DFT results

Q: What does MACE-MPA-0 (machine-learned potential) give for ZrHfMgO$_{5}$ (Amm2)?
A: The θ$_{D}$^el is 443.1 K.

Q: What does PET-MAD-S 1.6 (machine-learned potential) give for GaAl4P3As2 (Imm2)?
A: The θ$_{D}$^el is 439.1 K.

Q: What does PET-OMat-S (machine-learned potential) give for IrPd (P4/mmm)?
A: The θ$_{D}$^el is 357.7 K.

Q: What does LDA give for CuAu-ordered GaAs$_{0.5}$P$_{0.5}$?
A: The θ$_{D}$^el is 387.6 K.

Task: estimate the PET-MAD-S 1.6 (machine-learned potential) result for Cu$_{2}$Zn$_{3}$Ca (P6/mmm).
Answer: θ$_{D}$^el 320.9 K

Task: estimate the PET-OMat-S (machine-learned potential) result for Mg6Sb3As (R-3m).
Answer: θ$_{D}$^el 271.3 K

Task: estimate the PET-OMAD-S (machine-learned potential) result for SnPbSe2 (P4/mmm).
Answer: θ$_{D}$^el 191.4 K

Q: What does MACE-MPA-0 (machine-learned potential) give for SnZrNa$_{4}$Se$_{6}$ (P1)?
A: The θ$_{D}$^el is 199.5 K.

Q: What does PET-OMat-S (machine-learned potential) give for Au2As3 (C2/m)?
A: The θ$_{D}$^el is 166.7 K.

Q: What does PBEsol give for LuTiN2 (P4/mmm)?
A: The θ$_{D}$^el is 642.3 K.

Task: estimate the PBE result for ordered Ta$_{0.5}$Nb$_{0.5}$Te$_{4}$ (P422).
Answer: θ$_{D}$^el 187.5 K

Task: estimate the PET-OMat-S (machine-learned potential) result for ordered Hf$_{0.5}$Zr$_{0.5}$N (P4/mmm).
Answer: θ$_{D}$^el 516.9 K

Q: What does MACE-MPA-0 (machine-learned potential) give for GaBiTe$_{3}$ (C2/m)?
A: The θ$_{D}$^el is 126.1 K.

Task: estimate the PBEsol result for ordered Sc$_{0.5}$In$_{0.5}$N (Pmmn).
Answer: θ$_{D}$^el 604.7 K

Q: What does PET-OMat-S (machine-learned potential) give for ordered Zn$_{0.75}$Cd$_{0.25}$S (P$\bar{4}$3m)?
A: The θ$_{D}$^el is 314.8 K.

Task: estimate the SevenNet-0 (machine-learned potential) result for LiAgTaNbO6 (C2).
Answer: θ$_{D}$^el 243.9 K

Q: What does PBE give for AlGa$_{2}$InSb$_{4}$ (Cm) (remark: doubtful)?
A: The θ$_{D}$^el is 229.2 K.

Q: What does rigid-ion Morse (force field) give for Ba2ZrSnO6 (Fm-3m)?
A: The θ$_{D}$^el is 515.6 K.

Q: What does PET-OMAD-S (machine-learned potential) give for ordered Si$_{1.5}$Ge$_{0.5}$C (C222$_{1}$)?
A: The θ$_{D}$^el is 757.8 K.

Q: What does PET-OMAD-S (machine-learned potential) give for AlIn$_{4}$P$_{2}$As$_{3}$ (Cm)?
A: The θ$_{D}$^el is 269.2 K.

Q: What does r²SCAN give for Mg2CdZnO4 (P3m1)?
A: The θ$_{D}$^el is 401.4 K.

Task: estimate the PET-OMAD-S (machine-learned potential) result for Ti$_{2}$CN (P4/mmm).
Answer: θ$_{D}$^el 897.4 K

Task: estimate the PBEsol result for NaLiTa2O6 (R3).
Answer: θ$_{D}$^el 496.5 K

Task: estimate the PET-OMat-S (machine-learned potential) result for WPN (P3m1).
Answer: θ$_{D}$^el 522.4 K